Calculated properties

| formula | symmetry | system | theory | result |
|---|---|---|---|---|
| corundum-type In2O3 | R-3c | (0001) surface, 9.7 Å film | PBEsol | average nearest-neighbor distance 2.075 Å; vertical distance between the film's topmost and bottommost nuclei 7.354 Å; shortest interatomic contact 1.985 Å |
| VTaO4 | I-4m2 | (100) surface, 7.7 Å film | PBEsol | average nearest-neighbor distance 1.912 Å; vertical distance between the film's topmost and bottommost nuclei 6.285 Å; shortest interatomic contact 1.834 Å |
| orthorhombic iridium sesquiselenide (Ir2Se3) | Pbcn | (010) face, 9.5 Å film | PBEsol | average nearest-neighbor distance 2.419 Å; vertical distance between the film's topmost and bottommost nuclei 8.990 Å; shortest interatomic contact 2.375 Å |
| rock-salt zirconium(III) nitride (001) | - | 6.8 Å film | PBEsol | average nearest-neighbor distance 2.214 Å; vertical distance between the film's topmost and bottommost nuclei 4.690 Å; shortest interatomic contact 2.145 Å |
| cubic zirconium oxide sulfide (001) | - | 5.7 Å film | PBEsol | average nearest-neighbor distance 2.111 Å; vertical distance between the film's topmost and bottommost nuclei 4.303 Å; shortest interatomic contact 1.902 Å |
| orthorhombic PtSn4 (001) | Ccce | 6.4 Å film | PBEsol | average nearest-neighbor distance 2.637 Å; vertical distance between the film's topmost and bottommost nuclei 4.937 Å; shortest interatomic contact 2.622 Å |
| orthorhombic W2MoSi6 (001) | Fmmm | 13.6 Å film | PBEsol | average nearest-neighbor distance 2.538 Å; vertical distance between the film's topmost and bottommost nuclei 11.37 Å; shortest interatomic contact 2.493 Å |
| monoclinic magnesium metasilicate (MgSiO3) | C2/m | (001) face, 16.5 Å film | PBEsol | average nearest-neighbor distance 1.700 Å; vertical distance between the film's topmost and bottommost nuclei 15.45 Å; shortest interatomic contact 1.589 Å |
| PdNiGe2 | Pmn21 | (100) surface, 7.1 Å film | PBE | average nearest-neighbor distance 2.394 Å; vertical distance between the film's topmost and bottommost nuclei 5.307 Å; shortest interatomic contact 2.315 Å |
| monoclinic HfSeTe | Cm | nanosheet, 1 layer | PBE+D3(BJ) | average nearest-neighbor distance 2.733 Å; distance between the outermost atomic planes 3.704 Å; lattice parameter along the a axis 3.801 Å; unit cell dimension b 13.23 Å |
| tetragonal lanthanum orthotantalate (LaTaO4) | I-4m2 | (100) face, 4.0 Å film | PBEsol | average nearest-neighbor distance 1.967 Å; vertical distance between the film's topmost and bottommost nuclei 2.880 Å; shortest interatomic contact 1.819 Å |
| TaNbRu2 | P4/mmm | (110) surface, 6.5 Å film | PBE | average nearest-neighbor distance 2.666 Å; vertical distance between the film's topmost and bottommost nuclei 4.487 Å; shortest interatomic contact 2.618 Å |
| trigonal Cu2InAlO4 (10-10) | P-3m1 | 5.3 Å film | PBEsol | average nearest-neighbor distance 1.865 Å; vertical distance between the film's topmost and bottommost nuclei 4.876 Å; shortest interatomic contact 1.822 Å |
| Ga2Se2Te | R-3m | sheet, 3 layers | rev-vdW-DF2 | average nearest-neighbor distance 2.614 Å; distance between the outermost atomic planes 25.74 Å; mean interlayer d-spacing 9.589 Å |
| NiCuAl | - | (110) film, about 12 Å thick, with Ga for the outermost Al | PBEsol | average nearest-neighbor distance 2.424 Å; distance between the outermost atomic planes 10.60 Å; distance from a substituted site to the nearest host atom in the film 2.434 Å |
| orthorhombic Pt2GeSi (100) | Pmn2_1 | 7.3 Å film | PBEsol | average nearest-neighbor distance 2.401 Å; vertical distance between the film's topmost and bottommost nuclei 5.806 Å; shortest interatomic contact 2.339 Å |